With transition-state theory on rev-vdW-DF2//r2SCAN+rVV10, we obtain for the reaction Mo(MeCp)(CO)2(NO) → O* + C8H7MoNO2* (Mo(MeCp)(CO)2(NO) = dicarbonyl(methylcyclopentadienyl)(nitrosyl)molybdenum) at a full inhibitor layer of bis(dimethylamino)dimethylsilane (bound by SiMe2(NMe2)2 → SiC4H12N* + C2H6N*; 1.3 per nm²), less one molecule per cell, on pristine W(110) (1.48 nm² supercell, gas pressure 10 Pa) (remark: not checked against measurements; an upper limit; with estimated vibrations) a log10(net TOF / s⁻¹) at 150 °C, without competing reactions of 4.2, a log10(net TOF / s⁻¹) at 250 °C, without competing reactions of 4.2 and a log10(net TOF / s⁻¹) at 350 °C, without competing reactions of 4.1. Calculations on the reaction O-H* + Ru(PhEt)(Et-chd) → O-Ru(PhEt)(Et-chd·H)* (Ru(PhEt)(Et-chd) = (1-ethyl-1,4-cyclohexadiene)(ethylbenzene)ruthenium) at a full inhibitor layer of butylphosphonic acid (bound by BuPO3H2 + OH* → PC4H10O3* + H2O; 3.4 per nm²) on amorphous SiO2 with 4.1 OH per nm² (1.45 nm² cell, gas at 10 Pa) with transition-state theory on rev-vdW-DF2//r2SCAN+rVV10 (remark: not checked against measurements; a structure isn't fully relaxed; from a constrained structure, not a true saddle; one patch of a glass that a learned potential made; the final products' energy is unknown; the slab has a lower form; with estimated vibrations) yield a log10(net TOF / s⁻¹) at 150 °C, without competing reactions of -74.2, a log10(net TOF / s⁻¹) at 250 °C, without competing reactions of -60.4 and a log10(net TOF / s⁻¹) at 350 °C, without competing reactions of -51.1. With transition-state theory on rev-vdW-DF2//r2SCAN+rVV10, we obtain for the reaction C4H11Si* + H* → C4H10 + H2Si* at a full inhibitor layer of butylsilane (bound by SiH3(nBu) + H* → SiC4H11* + H2; 2.7 per nm²) on amorphous Al$_{2}$O$_{3}$ with 7.2 OH per 100 Å² of surface (1.11 nm² surface unit cell) (remark: r2SCAN+rVV10 missed its lab check on layers' densities and losses; one patch of a glass that a learned potential made; the loss may only thin the layer; the slab has a lower form; with estimated vibrations) a log10(net TOF / s⁻¹) at 150 °C, without competing reactions of -5.8, a log10(net TOF / s⁻¹) at 250 °C, without competing reactions of -2.2, a log10(net TOF / s⁻¹) at 350 °C, without competing reactions of 0.2 and a log10(net TOF / s⁻¹) at 450 °C, without competing reactions of 2.0. With transition-state theory on optB88-vdW//r2SCAN+rVV10, we obtain for the reaction Ru(chd)(CO)3 → Ru(chd)(CO)2* + CO* (Ru(chd)(CO)3 = tricarbonyl(1,3-cyclohexadiene)ruthenium) at a full inhibitor layer of butanethiol (bound by BuSH → C4H9S* + ½ H2; 5.6 per nm²) on bare (100) face of TiN (1.78 nm² supercell, gas pressure 10 Pa) (remark: not checked against measurements; from a constrained structure, not a true saddle; its electronic state is in doubt; the final products' energy is unknown; the reference layer relaxed to a lower form; with estimated vibrations) a log10(net TOF / s⁻¹) at 150 °C, without competing reactions of -78.4, a log10(net TOF / s⁻¹) at 250 °C, without competing reactions of -64.0 and a log10(net TOF / s⁻¹) at 350 °C, without competing reactions of -54.1. Calculations on the reaction Mo(NtBu)2(NMe2)2 → Mo(NtBu)2(NMe2)* + NMe2* (Mo(NtBu)2(NMe2)2 = bis(tert-butylimido)bis(dimethylamido)molybdenum) at a full inhibitor layer of trimethoxy(propyl)silane (bound by Si(nPr)(OMe)3 → SiC5H13O2* + CH2O* + ½ H2; 2.0 per nm²) on pristine Mo(110) (1.54 nm² supercell, gas pressure 10 Pa) with transition-state theory on r2SCAN+rVV10 (remark: not checked against measurements; a product has no bond to the surface, and might desorb; the inhibitors move aside, over an unknown barrier; the product can fall back, so it assumes a further step that takes 1 s; with estimated vibrations) yield a log10(net TOF / s⁻¹) at 150 °C, without competing reactions of -27.9, a log10(net TOF / s⁻¹) at 250 °C, without competing reactions of -24.9 and a log10(net TOF / s⁻¹) at 350 °C, without competing reactions of -24.0. With transition-state theory on r2SCAN+rVV10, we obtain for the reaction [C2H3O2]* + Hf(MeCp)2Me2 → Me* + [C2H3O2]Hf(MeCp)2Me* (Hf(MeCp)2Me2 = dimethylbis(methylcyclopentadienyl)hafnium) at a full inhibitor layer of acetic acid (bound by AcOH + OH* → C2H3O2* + H2O; 6.7 per nm²), less one molecule per cell, on amorphous HfO$_{2}$ with 6.7 OH per 100 Å² of surface (1.19 nm² supercell, gas pressure 10 Pa) (remark: not checked against measurements; one patch of a glass that a learned potential made; the product can fall back, so it assumes a further step that takes 1 s; with estimated vibrations) a log10(net TOF / s⁻¹) at 150 °C, without competing reactions of -21.8, a log10(net TOF / s⁻¹) at 250 °C, without competing reactions of -20.5 and a log10(net TOF / s⁻¹) at 350 °C, without competing reactions of -19.7. Calculations on the reaction N-H* + MoO2Cl2 → N-MoO2Cl* + HCl at a full inhibitor layer of acetylacetone (enol) (bound by Hacac + NH2* → C5H7O2* + NH3; 3.4 per nm²), less one molecule per cell, on amorphous Si3N4 with 4.3 NH2 and 4.3 NH per nm² (1.16 nm² cell, gas at 10 Pa) with transition-state theory on rev-vdW-DF2//r2SCAN+rVV10 (remark: not checked against measurements; its edge-sharing tetrahedra may be unusually reactive; one patch of a glass that a learned potential made; the slab has a lower form; with estimated vibrations) yield a log10(net TOF / s⁻¹) at 250 °C, without competing reactions of -4.6, a log10(net TOF / s⁻¹) at 400 °C, without competing reactions of -3.9 and a log10(net TOF / s⁻¹) at 550 °C, without competing reactions of -3.4. With transition-state theory on rev-vdW-DF2//r2SCAN+rVV10, we obtain for the reaction [C4H9S]* + RuCp2 → C5H5* + [C4H9S]Ru(C5H5) (RuCp2 = bis(cyclopentadienyl)ruthenium) at a full inhibitor layer of butanethiol (bound by BuSH → C4H9S* + ½ H2; 6.1 per nm²), less one molecule per cell, on pristine Cu(111) (1.48 nm² supercell, gas pressure 10 Pa) (remark: not checked against measurements; from a constrained structure, not a true saddle; the products lie above the transition state; the top may be a constrained point on the way into the layer; with estimated vibrations) a log10(net TOF / s⁻¹) at 150 °C, without competing reactions of -27.2, a log10(net TOF / s⁻¹) at 250 °C, without competing reactions of -21.9 and a log10(net TOF / s⁻¹) at 350 °C, without competing reactions of -18.3. With transition-state theory on optB88-vdW//r2SCAN+rVV10, we obtain for the reaction RuO4 → RuO3* + O* at a full inhibitor layer of iodoethane (bound by EtI → C2H4* + I* + ½ H2; 2.5 per nm²) on pristine Ru(0001) (1.57 nm² supercell, gas pressure 10 Pa) (remark: not checked against measurements; from a constrained structure, not a true saddle; its electronic state is in doubt; the inhibitors move aside, over an unknown barrier; with estimated vibrations) a log10(net TOF / s⁻¹) at 150 °C, without competing reactions of 4.3, a log10(net TOF / s⁻¹) at 250 °C, without competing reactions of 4.3 and a log10(net TOF / s⁻¹) at 350 °C, without competing reactions of 4.2. Calculations on the reaction Ge2H6 → Ge2H5* + H* (with the H going to the surface's N or O, opening one of the surface's Si-N bonds) on amorphous Si$_{2}$N$_{2}$O (1.7 NH$_{2}$/nm², 3.4 OH/nm², 3.4 NH/nm²) (1.18 nm² supercell, gas pressure 10 Pa) with transition-state theory on rev-vdW-DF2//r2SCAN+rVV10 (remark: this method missed its lab check on sticking probabilities; an unconfirmed saddle; its edge-sharing tetrahedra may be unusually reactive; one patch of a glass that a learned potential made; the product can fall back, so it assumes a further step that takes 1 s; the saddle may be that of another motion; the slab has a lower form; with estimated vibrations) yield a log10(net TOF / s⁻¹) at 150 °C, without competing reactions of -14.7, a log10(net TOF / s⁻¹) at 250 °C, without competing reactions of -14.3, a log10(net TOF / s⁻¹) at 350 °C, without competing reactions of -14.0 and a log10(net TOF / s⁻¹) at 450 °C, without competing reactions of -13.8. With transition-state theory on r2SCAN+rVV10, we obtain for the reaction MoCl5 → MoCl4* + Cl* (with one of the surface's O pulled off it and onto the Mo in the product's settled form) on amorphous Ta2O5 with 4.7 OH per nm² (1.27 nm² cell, gas at 10 Pa) (remark: this method missed its lab check on sticking probabilities; a higher saddle may lie on the way; an upper limit; includes a surface proton's move; no saddle was found; one patch of a glass that a learned potential made; other bonds change too; the slab has a lower form) a log10(net TOF / s⁻¹) at 150 °C, without competing reactions of 4.2, a log10(net TOF / s⁻¹) at 250 °C, without competing reactions of 4.1, a log10(net TOF / s⁻¹) at 350 °C, without competing reactions of 4.1 and a log10(net TOF / s⁻¹) at 450 °C, without competing reactions of 4.0.